Compound  Symmetry  Method  Formation enthalpy [eV/atom]
manganese rhodium nickel germanide MnRhNiGe  F-43m  DFT (PBE)  -0.3
magnesium cadmium zinc oxide Mg3CdZn2O6  Pm  SevenNet-0 (machine-learned potential)  -2.0
HfPbSi2O8  Imm2  r2SCAN meta-GGA  -2.5
hafnium zirconium boride HfZrB2  P4/mmm  PET-MAD-S 1.6 (machine-learned potential)  -0.5